tetragonal Mg4RbSb3 (P4/mmm, No. 123), uniaxially strained by +1% along [001], zero transverse strain; r2SCAN+D4; harmonic average of the effective mass of holes over crystal directions: 0.562 m0; elastic strain energy: 0.345 meV/atom; σ_uniaxial (tensile > 0): 0.354 GPa
triclinic C8H9NOS (P-1, No. 2), at p = 3 GPa; SCAN+rVV10; harmonic average of the effective mass of holes over crystal directions: 2.038 m0
VNbO5 (P4/nmm), +0.75% uniaxial strain along [100]; rev-vdW-DF2; harmonic average of the effective mass of holes over crystal directions: 2.324 m0; elastic strain energy: 0.323 meV/atom; σ_uniaxial (tensile > 0): 1.002 GPa
C4H8N10S8 (P-1); r2SCAN+D4 (remark: doubtful); harmonic average of the effective mass of holes over crystal directions: 2.383 m0